Calculated properties

| crystal | symmetry | functional | result |
|---|---|---|---|
| intermetallic Y6Sc2Mg | P42/mnm | DFT-r2SCAN | mean Bader basin volume (Y) 27.6 Å³; mean Bader basin volume (Sc) 37.4 Å³; mean Bader basin volume (Mg) 33.2 Å³ |
| C4H9NO3 | P212121 | r2SCAN+rVV10 | mean Bader basin volume (C) 6.8 Å³; mean Bader basin volume (H) 4.6 Å³; mean Bader basin volume (O) 17.4 Å³; mean Bader basin volume (N) 13.1 Å³ |
| Rh3Zn4 | R-3 | DFT-r2SCAN | mean Bader basin volume (Rh) 16.5 Å³; mean Bader basin volume (Zn) 11.0 Å³ |
| intermetallic YSn3 | Amm2 | DFT-r2SCAN | mean Bader basin volume (Y) 17.4 Å³; mean Bader basin volume (Sn) 30.2 Å³ |
| Mg3NiCu2 | Cmmm | DFT-r2SCAN | mean Bader basin volume (Mg) 5.7 Å³; mean Bader basin volume (Ni) 24.2 Å³; mean Bader basin volume (Cu) 23.4 Å³ |
| K4Na3AgCl8 | R-3m | r2SCAN+rVV10 | mean Bader basin volume (K) 20.3 Å³; mean Bader basin volume (Na) 9.4 Å³; mean Bader basin volume (Ag) 20.8 Å³; mean Bader basin volume (Cl) 34.6 Å³ |
| C15H12N4O4S | P-1 | r2SCAN+rVV10 | mean Bader basin volume (C) 9.7 Å³; mean Bader basin volume (H) 5.8 Å³; mean Bader basin volume (O) 16.3 Å³; mean Bader basin volume (N) 12.1 Å³; mean Bader basin volume (S) 23.1 Å³ |
| tungsten molybdenum manganese boride (W2MoMn3B4) | Amm2 | DFT-r2SCAN | mean Bader basin volume (W) 13.1 Å³; mean Bader basin volume (Mo) 12.5 Å³; mean Bader basin volume (Mn) 9.7 Å³; mean Bader basin volume (B) 8.7 Å³ |
| palladium platinum antimonide (Pd2Pt3Sb2) | C2/m | DFT-r2SCAN | mean Bader basin volume (Pd) 16.2 Å³; mean Bader basin volume (Pt) 19.7 Å³; mean Bader basin volume (Sb) 17.0 Å³ |
| intermetallic Y2PtAg3 | Pmm2 | DFT-r2SCAN | mean Bader basin volume (Y) 16.1 Å³; mean Bader basin volume (Pt) 26.4 Å³; mean Bader basin volume (Ag) 23.8 Å³ |
| C2H18MgN2O12S2 | P-1 | r2SCAN+rVV10 | mean Bader basin volume (N) 12.6 Å³; mean Bader basin volume (H) 2.8 Å³; mean Bader basin volume (Mg) 4.6 Å³; mean Bader basin volume (C) 7.8 Å³; mean Bader basin volume (S) 3.5 Å³; mean Bader basin volume (O) 16.5 Å³ |
| As2K2PdSe6 | P-3 | r2SCAN+rVV10 | mean Bader basin volume (K) 21.5 Å³; mean Bader basin volume (Pd) 15.6 Å³; mean Bader basin volume (As) 20.8 Å³; mean Bader basin volume (Se) 32.2 Å³ |